Computed values

## B transport along the symmetric Σ13 (510)[001] tilt grain boundary in bcc W
DFT-PBEsol results
remark: the same calculation in r2SCAN missed its lab check
activation energy including any defect formation (along [001]): 3.11 eV
activation energy including any defect formation (along [1-50]): 4.37 eV
activation energy in the easiest direction minus the bulk's: 1.51 eV
activation energy in the easiest direction minus the bulk's, plus the segregation energy: -3.17 eV

## Al diffusion along the Σ7 (321)[-111] symmetric tilt grain boundary in fcc Ir
DFT-r2SCAN results
remark: this method missed its lab check
activation energy including any defect formation (along [-111]): 2.61 eV
activation energy including any defect formation (along [1-45]): 2.71 eV
activation energy in the easiest direction minus the bulk's: -1.49 eV
activation energy in the easiest direction minus the bulk's, plus the segregation energy: -1.57 eV

## H diffusion along the Σ11 (113)[1-10] symmetric tilt grain boundary in bcc Mo
DFT-r2SCAN results
remark: this method missed its lab check
activation energy including any defect formation (along [1-10]): 0.31 eV
activation energy including any defect formation (along [33-2]): 1.16 eV
activation energy in the easiest direction minus the bulk's: 0.14 eV
activation energy in the easiest direction minus the bulk's, plus the segregation energy: -0.78 eV

## O diffusion in Rh (bulk)
DFT-r2SCAN results
remark: this method missed its lab check
activation energy including any defect formation: 1.53 eV